{"formula": "a-InGaZnO4 (low density, 5.24 g/cc)", "case": "O atom (bonded to 2 In and 1 Ga; 2.80 Å from the defect) at an O vacancy holding one H (charge -1; as H on metal; the missing O was bonded to 1 In, 1 Ga and 1 Zn; nearest metals Zn at 1.6 Å, Ga at 2.1 Å, In at 2.7 Å, In at 3.6 Å and In at 3.7 Å)", "xc": "r²SCAN", "remark": "such values missed their lab check; a learned potential made the glass; metals trap two of the electrons, and in HSE06 such forms are almost never as stable as charge +1; includes a lasting rearrangement of the glass", "¹⁷O C_Q [MHz]": 5.39, "asymmetry parameter of the nuclear quadrupole interaction": 0.34}